DFT results

PET-OMAD-S (machine-learned potential) predicts that YBS3 (#12) has a min. optical phonon freq. at Γ (imag. as negative) of 108.4 cm⁻¹. DFT-PBEsol predicts that ScSnO2 (R-3m) has a min. optical phonon freq. at Γ (imag. as negative) of 61.52 cm⁻¹, a basal-plane resistivity due to electron-phonon scattering at 300 K of 7.735 μΩ-cm, a c-axis electron-phonon resistivity at 300 K of 300.9 μΩ-cm, a λ_ep of 0.459 and an electronic mean free path at T = 300 K of 17.61 nm. DFT-PBEsol gives the barium lanthanum tin oxide BaLa2SnO6 (#146) a min. optical phonon freq. at Γ (imag. as negative) of 82.41 cm⁻¹, an orientationally averaged electronic relative permittivity ε_r,∞ of 4.409, a directionally averaged long-wavelength refractive index of 2.100 and a double refraction (n_e − n_o) of -0.074. DFT-HSE06 predicts that the hafnium gallium antimonide Hf2GaSb3 (#115) has a min. optical phonon freq. at Γ (imag. as negative) of 78.82 cm⁻¹.